DFT results

Bi2NiO6 (Pnnm)
functional: r2SCAN+U
avg. Bader charge (Bi): 2.58 e
avg. Bader charge (Ni): 1.39 e
avg. Bader charge (O): -1.09 e

Ba4BiInO8 (Cmmm)
functional: r²SCAN
avg. Bader charge (Ba): 1.56 e
avg. Bader charge (Bi): 2.54 e
avg. Bader charge (In): 1.93 e
avg. Bader charge (O): -1.34 e

PtAlTeO6 (P42nm)
functional: r²SCAN
avg. Bader charge (Pt): 1.64 e
avg. Bader charge (Al): 2.59 e
avg. Bader charge (Te): 2.96 e
avg. Bader charge (O): -1.20 e

EuP6N12H4 (Fmm2)
functional: r²SCAN
avg. Bader charge (Eu): 1.63 e
avg. Bader charge (P): 3.66 e
avg. Bader charge (N): -2.12 e
avg. Bader charge (H): 0.45 e

La2Pd3Zn2 (C2/m)
functional: r²SCAN
avg. Bader charge (La): 1.42 e
avg. Bader charge (Pd): -0.86 e
avg. Bader charge (Zn): -0.13 e

Au3InPd2 (Fddd)
functional: r²SCAN
avg. Bader charge (Pd): -0.14 e
avg. Bader charge (Au): -0.20 e
avg. Bader charge (In): 0.90 e

Sn2PSe (R-3m)
functional: r²SCAN
avg. Bader charge (Sn): 0.91 e
avg. Bader charge (P): -0.98 e
avg. Bader charge (Se): -0.84 e

BaVP (P4/nmm)
functional: r2SCAN+rVV10
avg. Bader charge (Ba): 0.89 e
avg. Bader charge (V): 0.92 e
avg. Bader charge (P): -1.81 e

Na6O(PO4)I (F-43m)
functional: r²SCAN
avg. Bader charge (Na): 0.86 e
avg. Bader charge (P): 3.84 e
avg. Bader charge (O): -1.63 e
avg. Bader charge (I): -0.86 e

AgCl6SrY (P-31c)
functional: r2SCAN+rVV10
avg. Bader charge (Ag): 0.63 e
avg. Bader charge (Sr): 1.65 e
avg. Bader charge (Y): 2.20 e
avg. Bader charge (Cl): -0.75 e

Al6CuGa (P4/mmm)
functional: r²SCAN
avg. Bader charge (Cu): -0.98 e
avg. Bader charge (Ga): -0.90 e
avg. Bader charge (Al): 0.31 e

GaGe3La2Rh4 (P-4m2)
functional: r²SCAN
avg. Bader charge (La): 1.60 e
avg. Bader charge (Rh): -0.85 e
avg. Bader charge (Ga): 0.27 e
avg. Bader charge (Ge): -0.03 e